First-principles data

At the HSE06 hybrid DFT level, TaTiWMo5 in P42/mmc (remark: doubtful: it includes the strain energy of another functional's geometry) shows a formation energy of -0.1 eV atom⁻¹.

At the DFT-LDA level, Pt5PdTe12 in C2/m shows a density of states N(E) averaged over approximately EF ± 0.4 eV of 0.381 states/eV per atom.

At the DFT (PBEsol) level, a (100)-oriented surface of Pd8AgZn2 in C2/m (19.6 Å thin film) shows a surface formation energy of 1.8 J/m².

At the r2SCAN meta-GGA level, ZnCd7SeTe7 in Pmm2 shows a formation energy of -0.6 eV atom⁻¹.

According to r2SCAN meta-GGA, a (010)-oriented surface of Ca2GaGeAs in P2_1/m (4.1 Å thin film) has an ionization energy of 2.9 eV.

According to DFT (PBEsol), LaNi2Zn5 in Immm has a lowest Γ-point phonon frequency excluding acoustic modes (imaginary reported as negative) of 70.11 cm⁻¹.

According to HSE06 hybrid DFT, a (100)-oriented surface of Mg2AuGaSe4 in I-42m (11.9 Å thin film) has a calculated direct band gap of 2.330 eV.

According to HSE06 hybrid DFT, a (0001)-oriented surface of Sc2Ni6Si in P-3m1 (10.6 Å thin film) has a vacuum work function of 4.3 eV.

At the DFT (PBEsol) level, a (100) film of MgLaY (about 8 Å thick, with Zn for the outermost Mg) shows a density of states N(E) averaged over approximately EF ± 0.2 eV of 1.573 states/eV per atom.

According to r2SCAN meta-GGA, Si substituting for Sn (next to 2 Ge and 2 Sn) in Sn2Ge3 in C2 (1 in 12) has an energy of substitution of 0.2 eV.

According to r2SCAN meta-GGA, a (001)-oriented slab of MoPt6Ni5 (thickness ≈ 11 Å, indexed as {110} in the underlying tetragonal cell, Pd substituted for the outermost Ni) has a calculated VBM–CBM gap of 0.0 eV.

At the mBEEF level, Ga2BP3 in Cm (remark: doubtful: it includes the strain energy of another functional's geometry) shows a formation energy of -0.3 eV atom⁻¹.

At the r2SCAN meta-GGA level, NiTi in Pnma shows a unit cell dimension a of 5.164 Å, a cell length b of 4.063 Å, a unit cell dimension c of 5.094 Å, a crystallographic density Dx of 6.622 g/cm^3, a mean nearest-neighbour distance of 2.485 Å and a smallest interatomic separation of 2.485 Å. Experimentally, NiTi (high-temperature phase, Pm-3m) has a density of 6.45 g/cm³ (Nitinol, near-equiatomic).

According to DFT (PBEsol), BaAuZnGa2 in I-4m2 has a density of states N(E) averaged over approximately EF ± 0.2 eV of 0.610 states/eV per atom.

According to r2SCAN meta-GGA, Pd4NiCuSn2 in Pmmm has a density of states N(E) averaged over approximately EF ± 0.4 eV of 0.389 states/eV per atom.

According to DFT (PBEsol), a (101)-oriented surface of Ti4MnIr in P4/mmm (11.5 Å thin film) has a magnetization M of 0.0 Bohr magnetons per atom.

According to AM05, ScAuAl in P-62c (remark: doubtful: it includes the strain energy of another functional's geometry) has a formation energy of -0.8 eV atom⁻¹.

According to OFR2, the point defect V(P)⁰ (site 1 of 4) in ordered NbAs0.375P0.625 in Amm2 (32 atoms per supercell, pure elements as reference) (remark: doubtful: it includes the strain energy of another functional's geometry) has a formation enthalpy of 4.4 eV.

At the PET-OMAD-S (machine-learned potential) level, the point defect Sb(P) (site 2 of 3) in Y2RuNi3P4 in P-4m2 (1 in every 16 substituted) shows an energy of substitution of 2.2 eV.

According to r2SCAN+rVV10, the point defect Ga(Fe) (site 5 of 7) in Fe11Co2Pt2Ni in Pmm2 (1 in every 22 substituted) has a density of states N(E) averaged over approximately EF ± 0.4 eV of 0.601 states/eV per atom, a spin polarisation in the vicinity of the Fermi level of -53.00 %, a total spin moment ms of the cell of 72.11 μ_B and a largest atomic spin magnetic moment of 3.155 μ_B.

At the PET-OMAD-S (machine-learned potential) level, the point defect Zn(Ga) (site 2 of 4) in InGa2AsSb2 in P3m1 (1 in every 12 substituted) shows an energy of substitution of 0.4 eV.

At the vdW-DF3-opt2 level, the (001) surface of Hf2TiNi2 in Immm (4.2 Å film) (remark: doubtful: it includes the strain energy of another functional's geometry) shows a surface formation energy of 2.5 J/m².

According to r2SCAN+SOC, the point defect Mo(Ta)⁰ in a sheet of TaMoSe4 (36 atoms per supercell, pure elements as reference) (remark: doubtful: it includes the strain energy of another functional's geometry) has a formation enthalpy of 0.5 eV.

At the r2SCAN meta-GGA level, La2YPt2 in P4/mbm shows a density of states N(E) averaged over approximately EF ± 0.4 eV of 0.911 states/eV per atom.

According to DFT (PBEsol), InAl5N5As in P3m1 has a density of states N(E) averaged over approximately EF ± 0.4 eV of 0.126 states/eV per atom.

According to HSE06+D3(BJ), the point defect Nb(Zr) in Hf2ZrS2Se4 in P-3m1 (1 in every 4 substituted) (remark: doubtful) has a total spin moment ms of the cell of 0.500 μ_B and a largest atomic spin magnetic moment of 0.275 μ_B.

At the vdW-DF2 level, the point defect Sn(i)⁰ in V2SnO6 in P-31m (simulation box of 27 atoms) shows a density of states N(E) averaged over approximately EF ± 0.4 eV of 0.507 states/eV per atom, a spin polarisation in the vicinity of the Fermi level of 34.65 %, a total spin moment ms of the cell of 5.621 μ_B and a largest atomic spin magnetic moment of 0.891 μ_B.

According to r2SCAN meta-GGA, Cs4Rb4Te3Se in I4mm has a θD^el of 104.7 K.

At the r2SCAN+D3(BJ) level, ordered ZrS1.75Se0.25 in Cm shows a formation energy of -1.8 eV atom⁻¹.

At the HSE06 hybrid DFT level, a (010)-oriented surface of In2AlSb3 in Pmmn (11.7 Å thin film) shows a vacuum work function of 4.2 eV.

At the r2SCAN meta-GGA level, the point defect Ca(Y) (16-fold site) in Y3Ru3Ga8 in C2/m (1 in every 6 substituted) shows a density of states N(E) averaged over approximately EF ± 0.4 eV of 0.480 states/eV per atom.

According to optPBE-vdW, Ti6FeCo in C2/m (remark: doubtful: it includes the strain energy of another functional's geometry) has an alloy formation enthalpy from the Immm parent compounds Ti3Fe and Ti3Co of 2.263 meV per atom.